Computed values

At the DD-RSH-CAM with spin-orbit coupling level, delta′-SrSiO₃ (#14) shows a calculated band gap of 8.8 eV. At the DD-r2SCANH with spin-orbit coupling level, CuIn2VSe4 (C2) shows a calculated band gap of 0.7 eV. According to HSE06, N2 Si1 Ti1 (#51) has a calculated band gap of 1.2 eV. At the r²SCAN level, MoRu (P-3m1) shows a calculated band gap of 0.0 eV. In experiments on Mo0.5Ru0.5 (alloy), the band gap is 0 eV (a metal, no gap). According to HSEsol, Br32 Li8 S1 Sn11 (#12) has a calculated band gap of 2.7 eV. According to HSE06, Li8Hf3TiN8 (P3m1) has a calculated band gap of 2.4 eV. At the HSE06 level, Ba11 Sb4 Te5 (#9) shows a calculated band gap of 1.7 eV. According to r²SCAN, Hf4 N4 Sb1 Te1 (#10) has a calculated band gap of 0.0 eV. According to HSE06, B3 O6 Ti1 (#185) has a calculated band gap of 2.8 eV. At the HSE06 level, As1 S3 Tl3 (#160) shows a calculated band gap of 1.5 eV. According to HSE06, RbGaGe4Se10 (Pc) has a calculated band gap of 1.7 eV. At the HSE06 level, Bi6 O13 Sr4 (#38) shows a calculated band gap of 3.2 eV. According to HSE06, Hg4 Li11 Sb1 Sn4 Te20 (#82) has a calculated band gap of 1.0 eV. At the HSE06 level, Hg1 In2 P4 S12 (#3) shows a calculated band gap of 2.2 eV. According to HSE06, BaHf(BO3)2 (R-3) has a calculated band gap of 6.7 eV. According to HSE06, KNa11Rh6F36 (R3) has a calculated band gap of 2.3 eV.